Calculated properties

According to DFT (r2SCAN), a Si vacancy with added H near the interface of SiO2 on Si(001) (model 3) (Si side of interface 1, d = 3.4 Å) (remark: one site in one model; shallow levels aren't counted; includes a wider rearrangement of the stack) has a stable charge state at the Si VBM of 1 e and a most stable charge state for a Fermi level at the Si conduction-band edge of -1 e.
At the DFT (r2SCAN) level, interstitial hydrogen near the interfaces of a HfO2/SiO2 bilayer dielectric on Si(110) (0.1 Å into the amorphous SiO2 from interface 3, the second interface of SiO2 with HfO2, bonded to 1 O at charge +1, bonded to 2 Hf at charge -1) (remark: one site in one model; shallow levels aren't counted) shows a stable charge state at the Si VBM of 1 e and a most stable charge state for a Fermi level at the Si conduction-band edge of -1 e.
According to TASK, an N vacancy with added 2 H near the interface of Si3N4 on Si(001) (Si side of interface 1, d = 0.1 Å) (remark: one site in one model; shallow levels aren't counted) has a stable charge state at the Si VBM of 1 e and a most stable charge state for a Fermi level at the Si conduction-band edge of 0.00 e.
According to hybrid DFT (HSE06), a regular Si-Si bond with added H near the interface of Si4O5N2 on Si(001) (1.0 Å into the Si from interface 1) (remark: one site in one model; shallow levels aren't counted; the passivant doesn't stay bonded at the defect; the defect moves or rebonds away from this site) has a stable charge state at the Si VBM of 1 e and a most stable charge state for a Fermi level at the Si conduction-band edge of 0.00 e.